## CaGaPt$_{2}$Si (space group Cmme, orthorhombic), Zn$_\text{Pt}$ (5-fold site), 1 in 12
r²SCAN+rVV10 results
remark: doubtful: the cells may differ in a second way, such as a distortion that only some of them made, so their differences needn't come from the stated change
density of states within about 0.4 eV of the Fermi energy: 0.398 states/eV per atom

## Ba$_{2}$I$_{2}$MgS$_{2}$(100) (space group I4/mmm, tetragonal), 12.4 Å film
vdW-DF3-opt1 results
CBM depth below vacuum: 2.60 eV

## Co$_{12}$MoNb$_{2}$Ta (space group I4mm, tetragonal), neutral V$_\text{Nb}$ (site 2 of 2), 32-atom cell
DFT-PBEsol results
density of states within about 0.4 eV of the Fermi energy: 1.145 states/eV per atom
spin polarization near the Fermi level: -32.25 %
total spin moment per cell: 14.2 Bohr magnetons
largest on-site spin moment: 0.930 Bohr magnetons

## GaSb, (100) film, about 14 Å thick, with P for the outermost Sb
vdW-DF3-opt1 results
remark: doubtful
electron work function: 4.62 eV

## ReSSe$_{3}$W (space group Pmn2$_{1}$, orthorhombic)
TM results
density of states within about 0.4 eV of the Fermi energy: 0.463 states/eV per atom

## Al$_{4}$Ba$_{2}$GaSi$_{3}$ (space group P-4m2, tetragonal), neutral Ba$_\text{Ga}$, 40-atom cell
DFT-HSE06 results
density of states within about 0.4 eV of the Fermi energy: 0.369 states/eV per atom

## In$_{2}$S$_{3}$Sb$_{2}$Te$_{3}$ (space group Pm, monoclinic), two-dimensional structure, 1 layer
MGGAC results
density of states within about 0.2 eV of the Fermi energy: 0.221 states/eV per atom

## In$_{3}$MoZr$_{4}$ (space group P4/mmm, tetragonal), neutral Zr$_\text{Mo}$, 32-atom cell
r²SCAN+SOC results
density of states within about 0.4 eV of the Fermi energy: 0.654 states/eV per atom

## platinum digermanide (space group P-1, triclinic), neutral V$_\text{Pt}$, 36-atom cell, Ge-rich
DFT-HSE06 results
remark: doubtful: it includes the strain energy of another functional's geometry
energy of formation: 2.04 eV

## AuInPd$_{2}$Sc$_{4}$(11-20) (space group R-3m, rhombohedral), 7.1 Å film
DFT-r2SCAN results
density of states within about 0.2 eV of the Fermi energy: 0.839 states/eV per atom

## Mg2Rh3In (space group Cmmm)
r²SCAN+D3(BJ) results
computed band gap: 0.00 eV

## I$_{4}$Ra (space group P-1, triclinic)
OFR2 results
remark: doubtful: it includes the strain energy of another functional's geometry
formation enthalpy: -1.37 eV/atom

## Fe$_{4}$Hf$_{5}$Zn(110) (space group P4/mmm, tetragonal), 4.4 Å film
DFT-r2SCAN results
surface energy per unit area: 2.21 J/m^2

## PtSiZr(10-10) (space group P6$_{3}$mc, hexagonal), 14.6 Å film
HSE12s results
computed band gap: 0.00 eV

## chalcopyrite-type zinc tin antimonide
MACE-MPA-0 (machine-learned potential) results
volume per atom: 32.2 Å³ per atom

## nickel sulfate (space group Cmcm, orthorhombic), neutral S$_\text{i}$, 48-atom cell, from the pure elements
DFT-HSE06 results
remark: not the ground state
energy of formation: 4.18 eV

## Te$_{6}$Zr$_{5}$ (space group P-3m1, trigonal), Lu$_\text{Zr}$ (site 1 of 4), 1 in 15
DFT-HSE06 results
density of states within about 0.4 eV of the Fermi energy: 0.456 states/eV per atom

## Mn2CoAl (space group F-43m)
r²SCAN+rVV10 results
largest on-site spin moment: 3.665 Bohr magnetons

## Al$_{2}$CuMnPt$_{2}$Ti$_{2}$ (space group P-4m2, tetragonal)
r²SCAN+SOC results
density of states within about 0.4 eV of the Fermi energy: 0.366 states/eV per atom

## AsMgPd$_{2}$(001) (space group Cmcm, orthorhombic), 10.8 Å film
mBEEF results
remark: doubtful: it includes the strain energy of another functional's geometry
surface energy per unit area: 1.24 J/m^2

## Mn$_{4}$TiV$_{5}$(101) (space group P4/mmm, tetragonal), 11.2 Å film
DFT-r2SCAN results
electron work function: 4.07 eV

## ordered MoSi$_{0.5}$Ge$_{1.5}$ (space group Cm, monoclinic)
DFT-PBEsol results
density of states within about 0.4 eV of the Fermi energy: 0.211 states/eV per atom

## ordered Pt$_{3}$Si$_{0.75}$Ge$_{0.25}$ (space group P-42m, tetragonal)
DFT-PBEsol results
formation enthalpy: -0.48 eV/atom

## Ge$_{3}$Sb$_{2}$Se$_{3}$Te$_{3}$ (space group P1, triclinic), neutral O$_\text{i}$, 33-atom cell
rVV10 results
maximum displacement of a host atom from its unrelaxed position: 1.014 Å